With ωB97X-D3(BJ), we obtain for gaseous LaOCl (name: chlorooxolanthanum) a zero-point energy of 0.078 eV.

With r²SCAN+rVV10//rev-vdW-DF2, we obtain for the elementary step CH$_{2}$NH* + * → CH$_{2}$N* + H* on Cu(111) (remark: the same calculation in rev-vdW-DF2 missed its lab check) an activation barrier from the adsorbed reactant of 1.28 eV and an energy of the transition state relative to the gas-phase reactant of 0.35 eV.

Calculations on gaseous TiCp(NH2)3⁻ (doublet, anion of: triamido(cyclopentadienyl)titanium) with ωB97X-D3(BJ) yield a zero-point energy of 4.233 eV.

Calculations on an O atom (in C5H7O2; bonded to C, and to Hf of the surface; accepting an H bond from O; one of 2 alike) of reacted acetylacetone (enol) (split into C5H7O2 (on Hf) and H (on O)) on hydroxylated monoclinic HfO2(-111), with 2.3 terminal OH and 2.3 bridging OH per nm² (coverage 0.76 per nm²) with r²SCAN ΔSCF on r²SCAN+rVV10 geometries (remark: not checked against measurements; other products may be lower) yield a core-level O 1s binding-energy shift (relative to O bonded to C in gaseous Hacac) of -0.46 eV, an initial-state part of the O 1s shift (relative to O bonded to C in gaseous Hacac) of 0.83 eV and a final-state (screening) part of the O 1s shift (relative to O bonded to C in gaseous Hacac) of -1.29 eV.

With r2SCAN meta-GGA, we obtain for the Va$_\text{Se}$–Va$_\text{W}$ complex in 2H-Se$_{2}$W (space group No. 194) (2H polytype, at the measured lattice, charge 0) (remark: such values missed their lab check, which had only other elements) an initial-state Se 3d binding-energy shift from the perfect crystal (one atom 0.2 Å from the defect's centre) of 0.27 eV, an initial-state W 4f binding-energy shift from the perfect crystal (mean over 2 atoms 2.3 Å from the defect's centre) of 0.09 eV, an initial-state Se 3d binding-energy shift from the perfect crystal (mean over 2 atoms 3.2 Å from the defect's centre) of -0.66 eV, an initial-state Se 3d binding-energy shift from the perfect crystal (mean over 2 atoms 3.3 Å from the defect's centre) of -0.69 eV, an initial-state W 4f binding-energy shift from the perfect crystal (one atom 3.6 Å from the defect's centre) of 0.14 eV and an initial-state Se 3d binding-energy shift from the perfect crystal (mean over 4 atoms 3.6 Å from the defect's centre) of 0.01 eV.

Calculations on the F$_\text{O}$–Mg$_\text{In}$ complex in bixbyite In$_{2}$O$_{3}$ (space group No. 206) (in its lowest form at each charge) with HSE06 hybrid DFT (remark: the supercell may bias an open shell's anisotropy; not checked against measurements) yield a slope of the formation energy with tensile biaxial strain in the (001) plane (charge +1, Fermi level at the valence band top, minimum over orientations) of 2 meV/%, a slope of the formation energy with tensile biaxial strain in the (001) plane (charge +1, Fermi level at the valence band top, maximum over orientations) of 40 meV/%, a slope of the formation energy with tensile strain under uniaxial stress along [110] (charge +1, Fermi level at the valence band top, minimum over orientations) of -2 meV/% and a slope of the formation energy with tensile strain under uniaxial stress along [110] (charge +1, Fermi level at the valence band top, maximum over orientations) of 14 meV/%.

With r²SCAN ΔSCF on r²SCAN+rVV10 geometries, we obtain for a surface Mo atom (bonded to O and 10 Mo, and to O of the adsorbate; 1.1 Å below the adsorbate-free surface's top heavy atom) beside intact adsorbed MeSO3H on Mo(110) with half a monolayer of O adsorbed at three-fold hollows in a (2×1) pattern (coverage 0.89 per nm²) (remark: its lab check passed, but had no case like this; at best metastable, as a reacted form is lower) a core-level Mo 3d5/2 binding energy (from the Fermi level, calibrated to one measured line) of 228.20 eV, a core-level Mo 3d5/2 binding-energy shift (relative to the substrate's own line) of 0.31 eV, an initial-state part of the Mo 3d5/2 shift (relative to the substrate's own line) of 0.46 eV and a final-state (screening) part of the Mo 3d5/2 shift (relative to the substrate's own line) of -0.15 eV.

Calculations on AlMe2(OiPr) adsorbed on bare Si0.5Ge0.5(100), with buckled dimers (p(2×2)) (coverage 0.82 per nm², reacted: split into AlC4H10O (on Ge and Si) and CH3 (on Si), 1 Al-C bond opened) with RPBE-D3//r²SCAN+rVV10 (remark: the same calculation in r2SCAN+rVV10 missed its lab check; one random arrangement of the alloy; counts from the monomer, though the vapour can be largely dimers; other products may be lower) yield a reactive adsorption energy from the gas (negative if exothermic) of -2.52 eV.

Calculations on the reaction EtOH → OEt* + H* (by O-H scission; EtOH = ethanol) on W native oxide, modeled as a-WO$_{3}$ with 4.1 OH/nm² (1.46 nm² cell, gas at 10 Pa) with transition-state theory on ωB97M-V//r²SCAN+rVV10 (remark: r2SCAN+rVV10 missed its lab check on sticking probabilities; one patch of a glass that a learned potential made; the product can fall back, so it assumes a further step that takes 1 s; with estimated vibrations) yield a log10 of the net rate per site in s⁻¹, ignoring competing reactions (150 °C) of -6.7, a log10 of the net rate per site in s⁻¹, ignoring competing reactions (250 °C) of -8.0, a log10 of the net rate per site in s⁻¹, ignoring competing reactions (350 °C) of -8.8 and a log10 of the net rate per site in s⁻¹, ignoring competing reactions (450 °C) of -9.4.

With r2SCAN meta-GGA, we obtain for N on O's site in amorphous In-Ga oxide (In:Ga = 1:5) (at an O site originally bonded to Ga at 1.87 Å, Ga at 1.89 Å, In at 2.13 Å) (remark: a learned potential made the glass; not checked against measurements, and a related check on crystals missed; a single hole may be bound too weakly; one site in one model) a transition level below conduction band (+1/0) of 1.01 eV, a transition level below conduction band (0/-1) of 0.93 eV, a transition level above valence band (+1/0) of 0.91 eV and a transition level above valence band (0/-1) of 0.99 eV.

With LAK on r²SCAN geometries, we obtain for an O atom (bonded to 1 Ga and 3 Zn; 2.95 Å from the defect) at interstitial H (charge -1; as a hydroxyl; nearest metals Zn at 2.4 Å, Zn at 2.4 Å, Zn at 2.6 Å, Ga at 2.7 Å and Ga at 2.8 Å) in amorphous In-Ga-Zn-O (In:Ga:Zn = 1:3:6) (remark: such values missed their lab check; a learned potential made the glass; metals trap two of the electrons, and in HSE06 such forms are almost never as stable as charge +1; includes a lasting rearrangement of the glass) a quadrupole coupling C_Q of ¹⁷O of 2.39 MHz.

Calculations on the Sb$_\text{Te}$ defect in t-Te with HSE06 + a hydrogenic model with r²SCAN's band mass (remark: an unsure finite-size correction; spin-orbit coupling matters here, and is left out; this method missed its lab check) yield a transition level above valence band (0/-1) of 0.00 eV and a transition level below conduction band (0/-1) of 0.72 eV.

With B3LYP-D4/C-PCM, we obtain for the intermediate in the aqueous cleavage of the Ga-O bond of Ga(OH)2(H2O)-OIn(OH)2(H2O) (a cluster model of an oxide of In, Ga, Zn or Sn, such as IGZO or ITO) by H3PO4 (3 further explicit waters, etchant at 1 mol/L, a path on which the metal first binds the new group; at this point: with the bond whole and a new group other than water on the metal) a Ga-O distance (bond to the leaving group) of 1.900 Å.

With PBEsol ΔSCF on r²SCAN+rVV10 geometries, we obtain for a Si atom (in F3Si; bonded to 3 F, and to O and F of the surface) of reacted SiF4 (split into F3Si (on Al, F and O) and F (on Al)) on F-terminated amorphous Al$_{2}$O$_{3}$ (7.2 F nm⁻²) (coverage 0.90 per nm²) (remark: not checked against measurements; one small patch, and a learned potential made the glass; the surface is metastable, as it has a lower form; other products may be lower) a core-level Si 2p3/2 binding-energy shift (relative to Si bonded to 4 F in gaseous SiF4) of -0.99 eV.

Calculations on the aqueous cleavage of the Ge-Si bond of Ge(OH)3-SiH3 (a cluster model of SiGe) by water (3 further explicit waters, in pure water, an alternative to the lowest path found, direct path with no adduct) with LC-ωPBE-D3(BJ)/SMD//B3LYP-D4 (remark: this method missed its lab check; ωB97M-V's barriers for Ge and SiGe are far above those from measured etch rates) yield a Gibbs energy barrier at 25 °C (largest rise from the reactants or any minimum reached first) of 184.4 kJ/mol.

Calculations on the reaction SiH2(g) + Cl* → SiH2Cl* (insertion in a surface bond) at a surface Ge atom on Cl-covered Ge(110) (1.36 nm² cell) with rev-vdW-DF2//r²SCAN+rVV10 (remark: not checked against measurements; a structure isn't fully relaxed; includes the strain of a crowded layer) yield an adsorption energy before reaction (negative if bound) of -0.61 eV and a reaction energy (from the separated reactants to the product) of -3.32 eV.